harmonic transition-state theory on rev-vdW-DF2 gives the surface reaction CH2CHCHCH2_ads → CH2CHCCH2_ads + H_ads on single-crystal Mo(110) (remark: this method missed its lab check on barriers) a log10 of the forward rate constant in s⁻¹ (200 °C) of 10.6, a log10 of the forward rate constant in s⁻¹ (300 °C) of 11.1, a log10 of the forward rate constant in s⁻¹ (400 °C) of 11.4, a log10 of the backward rate constant in s⁻¹ (300 °C, per site at unit coverages) of 5.3 and a log10 of the reaction probability per collision from the gas (300 °C) of 0.0. harmonic transition-state theory on rev-vdW-DF2 predicts that the surface reaction CH3CH2CHC_ads → CH3CHCHC_ads + H_ads on single-crystal Ru(0001) (remark: this method missed its lab check on barriers) has a log10 of the forward rate constant in s⁻¹ (200 °C) of 6.8, a log10 of the forward rate constant in s⁻¹ (300 °C) of 7.9, a log10 of the forward rate constant in s⁻¹ (400 °C) of 8.7 and a log10 of the backward rate constant in s⁻¹ (300 °C, per site at unit coverages) of 5.3. harmonic transition-state theory on optB88-vdW//rev-vdW-DF2 gives splitting of CCHCO* into co-products CHC* and CO* on the (211) face of rhodium (remark: the same calculation in rev-vdW-DF2 missed its lab check on barriers) a log10 of the forward rate constant in s⁻¹ (200 °C) of 9.2, a log10 of the forward rate constant in s⁻¹ (300 °C) of 9.9, a log10 of the forward rate constant in s⁻¹ (400 °C) of 10.4 and a log10 of the backward rate constant in s⁻¹ (300 °C, per site at unit coverages) of -0.4. harmonic transition-state theory on RPBE//rev-vdW-DF2 predicts that the conversion of Al(N(CH3)2)(acac)* to Al(acac)* plus N(CH3)2* on an IrAl(110) slab with a mixed Al/Ir top layer (acac: acetylacetonate) has a log10 of the forward rate constant in s⁻¹ (200 °C) of -0.6, a log10 of the forward rate constant in s⁻¹ (300 °C) of 1.7, a log10 of the forward rate constant in s⁻¹ (400 °C) of 3.3 and a log10 of the backward rate constant in s⁻¹ (300 °C, per site at unit coverages) of 4.7. harmonic transition-state theory on r²SCAN+rVV10//rev-vdW-DF2 gives the reaction CH3NC(CH2)NCH3* → CH3NCCH2* + CH3N* on Si-terminated IrSi(011) (axes b < a < c) (remark: the same calculation in rev-vdW-DF2 missed its lab check on barriers) a log10 of the forward rate constant in s⁻¹ (200 °C) of 1.7, a log10 of the forward rate constant in s⁻¹ (300 °C) of 3.7, a log10 of the forward rate constant in s⁻¹ (400 °C) of 5.1 and a log10 of the backward rate constant in s⁻¹ (300 °C, per site at unit coverages) of 3.9. harmonic transition-state theory on RPBE//rev-vdW-DF2 gives the reaction Ir(C2H4)2(Cp)* + O* → Ir(cyclo[CCHCHCHCH])(C2H4)2* + OH* on Ir(211) a log10 of the forward rate constant in s⁻¹ (200 °C, per site at unit coverages) of 7.5, a log10 of the forward rate constant in s⁻¹ (300 °C, per site at unit coverages) of 8.6, a log10 of the forward rate constant in s⁻¹ (400 °C, per site at unit coverages) of 9.4 and a log10 of the backward rate constant in s⁻¹ (300 °C, per site at unit coverages) of -9.5. harmonic transition-state theory on rev-vdW-DF2 predicts that the surface reaction CH3CN_ads → CH2CN_ads + H_ads on single-crystal Cu(111) (remark: this method missed its lab check on barriers) has a log10 of the forward rate constant in s⁻¹ (200 °C) of 0.6, a log10 of the forward rate constant in s⁻¹ (300 °C) of 2.6, a log10 of the forward rate constant in s⁻¹ (400 °C) of 4.1, a log10 of the backward rate constant in s⁻¹ (300 °C, per site at unit coverages) of 7.5 and a log10 of the reaction probability per collision from the gas (300 °C) of -8.6. harmonic transition-state theory on rev-vdW-DF2 predicts that the elementary step Al(CH3CH(CH2)CH3)2Cl* → Al(CH3CH(CH2)CH3)Cl* + CH3CH(CH2)CH3* on the Al termination of γ-TiAl(110) (remark: this method missed its lab check on barriers; no saddle, as the path falls straight to the products) has a log10 of the forward rate constant in s⁻¹ (200 °C) of 13.0, a log10 of the forward rate constant in s⁻¹ (300 °C) of 13.1, a log10 of the forward rate constant in s⁻¹ (400 °C) of 13.1, a log10 of the backward rate constant in s⁻¹ (300 °C, per site at unit coverages) of 11.2 and a log10 of the reaction probability per collision from the gas (300 °C) of 0.0. harmonic transition-state theory on optB88-vdW//rev-vdW-DF2 gives SiCl2I2* dissociation to SiClI2* + Cl* on Si-terminated RhSi(011), a MnP-type structure indexed with b < a < c (remark: the same calculation in rev-vdW-DF2 missed its lab check on barriers; a reactant or product has no intact minimum; further bonds break past the saddle) a log10 of the forward rate constant in s⁻¹ (200 °C) of 10.2, a log10 of the forward rate constant in s⁻¹ (300 °C) of 10.7, a log10 of the forward rate constant in s⁻¹ (400 °C) of 11.0 and a log10 of the reaction probability per collision from the gas (300 °C) of 0.0. harmonic transition-state theory on RPBE//rev-vdW-DF2 predicts that SiIN(CH3)2* → SiN(CH3)2* + I* on the Si-terminated C54-TiSi2(111) surface has a log10 of the forward rate constant in s⁻¹ (200 °C) of 11.2, a log10 of the forward rate constant in s⁻¹ (300 °C) of 11.6, a log10 of the forward rate constant in s⁻¹ (400 °C) of 12.0 and a log10 of the backward rate constant in s⁻¹ (300 °C, per site at unit coverages) of 10.8. harmonic transition-state theory on r²SCAN+rVV10//rev-vdW-DF2 predicts that the step ScI3(ad) + Al(ad) → ScI2(ad) + AlI(ad) on the Al/Sc termination of Al3Sc(111) (remark: the same calculation in rev-vdW-DF2 missed its lab check on barriers) has a log10 of the forward rate constant in s⁻¹ (200 °C, per site at unit coverages) of 3.0, a log10 of the forward rate constant in s⁻¹ (300 °C, per site at unit coverages) of 4.6, a log10 of the forward rate constant in s⁻¹ (400 °C, per site at unit coverages) of 5.7 and a log10 of the backward rate constant in s⁻¹ (300 °C, per site at unit coverages) of 11.8. harmonic transition-state theory on r²SCAN+rVV10//rev-vdW-DF2 predicts that CH2CN* → CH2* + CN* on Al/Co-terminated CoAl(110) (remark: the same calculation in rev-vdW-DF2 missed its lab check on barriers; the energy of spin polarization is rev-vdW-DF2's; the slab's lower magnetic state isn't used) has a log10 of the forward rate constant in s⁻¹ (200 °C) of 2.7, a log10 of the forward rate constant in s⁻¹ (300 °C) of 4.5, a log10 of the forward rate constant in s⁻¹ (400 °C) of 5.8 and a log10 of the backward rate constant in s⁻¹ (300 °C, per site at unit coverages) of 1.0. harmonic transition-state theory on rev-vdW-DF2 predicts that the surface reaction BCl3_ads → BCl2_ads + Cl_ads on single-crystal Ni(111) (remark: this method missed its lab check on barriers) has a log10 of the forward rate constant in s⁻¹ (200 °C) of 12.0, a log10 of the forward rate constant in s⁻¹ (300 °C) of 12.1, a log10 of the forward rate constant in s⁻¹ (400 °C) of 12.2, a log10 of the backward rate constant in s⁻¹ (300 °C, per site at unit coverages) of 5.4 and a log10 of the reaction probability per collision from the gas (300 °C) of 0.0. harmonic transition-state theory on optB88-vdW//rev-vdW-DF2 predicts that Al(C2H5)2F(ads) → Al(C2H5)2(ads) + F(ads) on Al-terminated Al3Ti(110) (remark: the same calculation in rev-vdW-DF2 missed its lab check on barriers) has a log10 of the forward rate constant in s⁻¹ (200 °C) of 7.2, a log10 of the forward rate constant in s⁻¹ (300 °C) of 8.2, a log10 of the forward rate constant in s⁻¹ (400 °C) of 8.9, a log10 of the backward rate constant in s⁻¹ (300 °C, per site at unit coverages) of 10.4 and a log10 of the reaction probability per collision from the gas (300 °C) of 0.0.